Computed values

DFT-LDA predicts that Al_Pt (q = 0) in Al2 Ca1 Pd1 Pt1 [No. 129] (40-atom supercell, referenced to the pure elements) (remark: doubtful: it includes the strain energy of another functional's geometry) has an E_f of 2.25 eV.

hybrid DFT (HSE06) predicts that O_i (q = 0) in Al2 Ni1 Ti1 [No. 156] (36-atom supercell, referenced to the pure elements) (remark: doubtful: it includes the strain energy of another functional's geometry) has an E_f of -2.95 eV.

hybrid DFT (HSE06) predicts that a neutral Si vacancy in Nb2RuSi2 [C2/m] (30-atom cell, from the pure elements) (remark: doubtful: it includes the strain energy of another functional's geometry) has an E_f of 4.20 eV.

DFT (r2SCAN) gives Va_Co (q = 0) (site 1 of 2) in Al16 Co7 Ti6 [No. 225] (29-atom supercell, referenced to the pure elements) an E_f of 1.10 eV.